[optB88-vdW] YAuAg (Cmcm): average volume per atom = 22 Å^3/atom
[r2SCAN] Mg₂Sc₂Ni (I4/mmm), +1% isotropic strain within the (001) plane: softest optical mode frequency at q = 0 (negative if unstable) = 116.6 1/cm
[BLYP] MgYIr₂In₂ (P3̄m1): electronic DOS in a window of about ±0.2 eV centered on the Fermi energy = 0.428 states/eV per atom
[EAM (force field)] Co₇Ag (Fm3̄m): average volume per atom = 12 Å^3/atom